compound, symmetry, system, theory, WF [eV]
Al3 Ni1 Y3 Zn2, P-62m, "(10-10) surface plane, slab thickness = 6.0 Å", HISS, 2.90
ScFeSi, -, "(100) film, about 10 Å thick (on the ordered crystal's own axes), with Co for the outermost Fe", PBEsol, 4.24
Cu1 Ni3, P4/mmm, "(110) surface plane, slab thickness = 7.0 Å", r2SCAN+rVV10, 4.92
Fe1 Ni4 Pd1, C2/m, "(100) surface plane, slab thickness = 15.1 Å", PBEsol, 4.63